With r²SCAN+rVV10, we obtain for Na4CdP2 (space group I2_12_12_1, No. 24) a mass density of 2.99 g/cm3, a formation energy with respect to competing phases of 33 meV/atom and a crystal binding energy relative to isolated atoms of 2.27 eV/atom.

With DFT-r2SCAN, we obtain for ScSiSe3 (space group R-3, No. 148) a mass density of 4.04 g/cm3, a formation energy with respect to competing phases of 4 meV/atom and a crystal binding energy relative to isolated atoms of 4.47 eV/atom.